DFT results

Calculations on Cd replacing Al (Cd_Al) in Al3Sc [Pm-3m] with r2SCAN yield a Cd Bader charge of -0.93 e, an atomic magnetic moment of cadmium of 0 μB, a closest Cd-Al contact of 2.91 Å and a closest Cd-Sc contact of 2.94 Å.
With r2SCAN, we obtain for interstitial Cd (Cd_i) in N3Ta4 [I4/mmm] (defect rock salt, vacancies ordered) a Cd Bader charge of -0.82 e, an atomic magnetic moment of cadmium of 0 μB, a relaxation volume of 18.7 Å3, a closest Cd-Ta contact of 2.45 Å and a closest Cd-N contact of 3.06 Å.
Calculations on As on Te's site next to As on Te's site in zinc-blende CdTe [F-43m] (charge +2) with r2SCAN yield a net Bader charge of one cadmium atom located 2.5 Å from the centre of the defect of 0.55 e, a q_Bader(Cd) averaged over 2 atoms 3.3 Å from the defect center of 0.59 e, a net Bader charge of one tellurium atom located 3.5 Å from the centre of the defect of -0.44 e, a net Bader charge of one cadmium atom located 3.5 Å from the centre of the defect of 0.60 e, a net Bader charge of one cadmium atom located 3.6 Å from the centre of the defect of 0.56 e and a net Bader charge of one tellurium atom located 4.2 Å from the centre of the defect of -0.57 e.